First-principles data

Task: estimate the r2SCAN+rVV10 result for a zinc cluster of 2 atoms on Ru(0001) precovered with a complete H layer in fcc threefold hollows (lowest-lying isomer found, unreacted with the support) (remark: this method missed its lab check).
Answer: Eb/n relative to isolated adatoms (positive = attractive) 0.35 eV, adatom detachment energy (one atom, final state an isolated adatom) 0.69 eV, formation energy per metal atom (reference: bulk metal) 0.64 eV and Eb/n relative to isolated gas-phase atoms (positive = bound) 1.05 eV

Q: What does hybrid DFT (HSE06) give for the boron-aluminum pair (BSi–AlSi) in β-silicon nitride (lowest-energy structure taken separately for each charge) (remark: the pair may not be bound; not checked against measurements)?
A: The transition level ε(-1/-2) measured from the VBM is 1.74 eV, the pressure dependence of the (-1/-2) level above EV, d(ET − EV)/dP is 1 meV/GPa and the pressure coefficient of EC − ε(-1/-2) is 13 meV/GPa.

Q: What does HISS give for the Si dangling bond with one O and two C back-bonds close to the interface between a SiO2 overlayer and 3C-SiC(001) (0.8 Å into the 3C-SiC from interface 2, total charge 0, reaction: Si• + H2 → Si-H + H) (remark: one path at one site in one model; the same calculation in HSE06 missed its lab check)?
A: The initial-state energy on the reaction path, measured from the bare neutral dangling bond and isolated H2 is 0.02 eV, the ETS − E(DB⁰) − E(H2, gas) is 1.24 eV, the ΔEFS vs. DB⁰ + H2(g) is 1.05 eV and the energy of the separated products relative to the separated reactants is 1.03 eV.

Task: estimate the LC-ωPBE-D3(BJ)/SMD//B3LYP-D4 result for the Si-O bond-breaking step in wet etching of Ti silicate by aqueous HF (cluster model SiF3-OTi(OH)3) (3 additional explicit H₂O, etchant at 1 mol L⁻¹, associative reaction path) (remark: this method missed its lab check; the metal has fewer neighbors than in many solids, so may react far more easily than its film; the metal may hold too few waters; forms with a further bridge, which can be much lower, were left out).
Answer: overall free-energy barrier ΔG‡ (25 °C, largest climb from the reactants or any earlier minimum) 39.6 kJ/mol and log₁₀(k_TST/s⁻¹) per bond (25 °C, [etchant] = 1 M) 5.9

Task: estimate the hybrid DFT (HSE06) result for substitutional iridium on the gallium site (IrGa) in wurtzite gallium(III) nitride in P63mc (charge 0, spin 1, about Cs symmetry, nucleus: Ir with 4 N at 2.02 to 2.13 Å, part of the defect and with the most spin) (remark: transition-metal guests' couplings missed their lab check; much of the isotropic part may be the PAW potential's error; the PAW potential made test molecules' isotropic parts too large; the orbital term is left out, and may be large; the isotropic part lacks core polarization; in a test radical the isotropic part was over 25% off the all-electron value).
Answer: Fermi contact hyperfine coupling of ¹⁹³Ir -61.7 MHz

Q: What does rev-vdW-DF2 give for SiH2* on Si-terminated Mo3Si(110) precovered with 14.8 Si*/nm² (in-plane cell area 1.35 nm²) (remark: this method missed its lab check on clean surfaces; the surface itself rearranges; an adsorbed state may be short-lived; the layer has a lower arrangement that the search missed)?
A: The ΔEf [SiH4(g)/H2(g) reference] is -0.66 eV and the change in adsorption energy relative to the clean surface (positive = weaker binding) is 0.34 eV.

Q: What does DD-r2SCAN give for Ti on La's site in hexagonal La2O3 in P-3m1 (net spin 1 μB at charge 0 and 0 μB at charge -1, in a metastable form at charge -1) (remark: a lower electronic state was found; such values missed their lab check)?
A: The relaxation energy in charge state 0, from the equilibrium geometry of charge state -1 is 1.15 eV, the Huang–Rhys factor for lattice relaxation after the charge-state change -1 → 0, evaluated in charge state 0 is 33, the effective vibrational quantum ħΩ at charge 0 along the generalized coordinate Q between charge states 0 and -1 is 30 meV and the effective vibrational quantum ħΩ at charge -1 along the generalized coordinate Q between charge states 0 and -1 is 28 meV.

Task: estimate the rev-vdW-DF2//r2SCAN+rVV10 result for the ligand transfer F* + GaCl3 → Cl* + GaFCl2, which hands Cl to a top Si atom (originally bonded to 3 O and 1 F) on α-cristobalite SiO2(101) with 4.9 F per nm² (1.63 nm² cell) (remark: r2SCAN+rVV10 missed its lab check on barriers; a higher saddle may lie on the way).
Answer: reaction barrier with respect to the adsorbed reactant 1.20 eV, transition-state energy relative to the separated reactants 0.83 eV, backward barrier from the adsorbed product state 0.47 eV and effective activation energy Ea,eff (largest uphill climb from any state to a later one, desorption included) 1.20 eV

Q: What does r2SCAN ΔSCF give for an O atom (neighbours Zn at 1.94 Å (which has 4 O), Zn at 1.99 Å (4 O), Zn at 2.10 Å (5 O), In at 2.15 Å (6 O); 3.1 Å from the defect) at an O vacancy (charge +2; the missing O was bonded to 4 Zn; nearest metals Zn at 2.2 Å, Zn at 2.2 Å, Zn at 2.3 Å, Zn at 2.6 Å and In at 2.9 Å) in amorphous indium-zinc oxide (1:5 In:Zn) (remark: not checked against measurements; a learned potential made the glass; without the cell's charged background, about 0.2 eV higher per unit of positive charge)?
A: The O 1s core-level binding energy shift relative to the O average in the defect-free film is -0.17 eV.

Task: estimate the r2SCAN+rVV10 result for I/Ge(100), coverage 3.1 I nm⁻², adsorbed on the clean p(2×2) buckled-dimer reconstruction (surface area of 1.28 nm² per cell) (remark: from a provisional projection).
Answer: mean I-Ge ICOHP for added I bonded to 1 Ge -5.07 eV and ⟨ICOBI⟩(I–Ge), added I, CN_Ge = 1 0.95

Task: estimate the r2SCAN+rVV10//rev-vdW-DF2 result for the reaction Mo(PhEt)2* → Mo(cyclo[C(CHCH3)CHCHCHCHCH])(PhEt)* + H* on Mo(321) (PhEt: ethylbenzene) (remark: the same calculation in rev-vdW-DF2 missed its lab check; an adsorbate's ring lies on the surface, and has nearly left its metal).
Answer: intrinsic activation energy of the surface step, from the adsorbed reactant 0.43 eV

Task: estimate the G0W0@ωB97X-D3(BJ)//ωB97X-D3(BJ) result for gaseous AsH2(NHtBu) (name: (tert-butylamino)arsine).
Answer: vertical ionization energy from occupied level 13 (counted from the HOMO, degenerate levels as one) 20.0 eV

Task: estimate the r2SCAN+rVV10 result for the etch step *WOCl2 + *Cl → WOCl3(g) (the W is an adatom, and takes Cl from the terrace) on (110) surface of tungsten carrying 5.3 Cl per nm² on the terrace (surface area of 1.13 nm² per cell) (remark: not checked against measurements; a higher saddle may lie on the way; the open-shell product is less sure; the saddle may be that of another motion).
Answer: effective activation energy Ea,eff (largest uphill climb from any state to a later one, desorption included) 5.15 eV

Task: estimate the r2SCAN+rVV10 result for a top Ga atom (originally bonded to 6 F) carrying 3 Br (the surface has 3 F fewer) on six-coordinated surface site of GaF3(01-12) (surface area of 2.01 nm² per cell) (remark: a state may be metastable).
Answer: Bader charge of the Ga atom 1.73 e, total Bader charge of the ligands -1.26 e, displacement of the Ga atom toward the vacuum 0.62 angstrom, minimum Ga-surface bond length 1.90 angstrom and remaining surface coordination of the Ga atom, ligands excluded 2

Task: estimate the HISS result for La on Hf's site in HfO2 in Pca21 (net spin 3 μB at charge +2 and 2 μB at charge +1) (remark: the same atoms are lower as another defect; the spin is unsure; such values missed their lab check).
Answer: free-to-bound emission linewidth at 0 K (electron capture in charge state +2) 0.58 eV

Q: What does DD-PBE0 on HSE06 geometries give for the fluorine-boron pair (F_i–B_Si) in 4H-silicon carbide in P63mc (4H polytype, charge -1, spin 1/2, on the quasi-cubic site of Si, about C1 symmetry, nucleus: Si with 4 C at 1.83 to 1.89 Å, 4.29 Å from the atom with the most spin) (remark: this charge is never the stable one)?
A: The spin density integrated over the atom's Voronoi cell is 0.015 electrons.

Q: What does r2SCAN + T-matrix give for substitutional hydrogen on the nitrogen site (HN) in wurtzite aluminum nitride (spin-1/2 defect with net charge -1, off-site H in a vacancy-interstitial-type geometry) (remark: not checked against measurements; the defect's scattering is probably a little low; a charged defect's resonance can depend on the cell's size; leaves out scattering by the defect's spin or reorientation; the change in the bonds probably reaches beyond the atoms calculated)?
A: The lowest-lying phonon scattering resonance frequency, phase-shift derived, sharp or broad is 3.2 THz.

Q: What does r2SCAN+rVV10 give for antipolar orthorhombic Pbca ZrO2 with a scandium cation fraction of 12.5% and a compensating oxygen-vacancy concentration of 3.12% of O sites (polar-phase (001) in-plane lattice, ε∥ = -2%, this phase in its lowest-energy epitaxial orientation, single quasirandom Zr28Sc4O62 supercell)?
A: The effective coordination of Sc atoms is 6.4, the mean interatomic distance from Sc to its bonded neighbors is 2.136 angstrom, the effective coordination of Zr atoms is 6.6, the mean interatomic distance from Zr to its bonded neighbors is 2.136 angstrom, the effective coordination of O atoms is 3.4 and the mean interatomic distance from O to its bonded neighbors is 2.136 angstrom.

Task: estimate the RPBE on r2SCAN geometries result for yttrium diffusing by the vacancy mechanism in pentatitanium trisilicide in P63/mcm (replacing titanium, with a titanium-site vacancy as its partner) (remark: the same calculation in r2SCAN missed its lab check; an upper bound).
Answer: diffusion activation energy at constant vacancy concentration 2.58 eV

Q: What does DD-RSH-CAM give for Rh on W's site in WO3 in P21/c (remark: this charge state isn't settled)?
A: The dNN(Rh–O) at q = +3 is 1.77 angstrom and the off-centre displacement of the Rh atom at charge +3 is 0.18 angstrom.

Task: estimate the RPBE ΔSCF on r2SCAN+rVV10 geometries result for a surface Ta atom (bonded to 5 N, and to In of the adsorbate; 0.7 Å below the adsorbate-free surface's top heavy atom) beside reacted InCl3 (split into Cl2In (on Ta) and Cl (on Ta)) on clean, distorted cubic TaN(100) surface (adsorption density 0.65 nm⁻²) (remark: its lab check passed, but had no case like this; the thin slab distorts; the surface is metastable, as it has a lower form; the slab is probably too thin, so it may be 0.4 eV off; its calibration, in a metal, may not carry over; other products may be lower).
Answer: Ta 4f7/2 core-level binding energy (CLBE, Fermi-level reference, aligned to one measured peak) 23.68 eV

Task: estimate the r2SCAN+rVV10 on rescaled r2SCAN geometries result for He trapped at a vacancy of Al in titanium trialuminide in I4/mmm (most stable Al vacancy site, He with 4 Ti and 8 Al neighbors) (remark: not checked against measurements).
Answer: binding energy of interstitial helium to the vacancy excluding ZPE (positive for attraction) 2.58 eV and Eb(He–vacancy) for interstitial He (positive = bound, incl. r²SCAN ZPE) 2.63 eV

Task: estimate the DFT (r2SCAN) result for a Si dangling bond (backed by two Si and one Ge, a model of the Pb1 centre) near the interface of SiO2 on strained Si0.75Ge0.25(001), lattice-matched in-plane to Si (1.0 Å into the Si0.75Ge0.25 from interface 1, total charge -1, reaction: Si-H → bare Si + H in a nearby bond) (remark: one path at one site in one model; the same calculation in HSE06 missed its lab check).
Answer: energy of the transition state relative to the neutral passivated site alone and an electron at the conduction edge of Si0.75Ge0.25 2.84 eV

Task: estimate the optB86b-vdW on r2SCAN geometries result for silicon diffusing by the vacancy mechanism in nickel monoaluminide in Pm-3m (starting from Si_Ni + V_Ni, lowest-energy pair with Si moved to the Al site) (remark: not checked against measurements; an upper bound; activation energies built on it missed their lab check).
Answer: activation energy for migration in three dimensions 1.94 eV and highest saddle-point energy for solute jumps, relative to the most stable solute–vacancy pair 0.95 eV